First-principles data

According to LAK on r2SCAN geometries, an O atom (bonded to 2 In and 1 Ga at 1.83 to 2.12 Å) in amorphous InGaZnO4 (cooled at 3 K/ps) (defect-free, quenched sample 5) (remark: such values missed their lab check; a learned potential made the glass) has a ¹⁷O QCC (C_Q) of 3.54 MHz.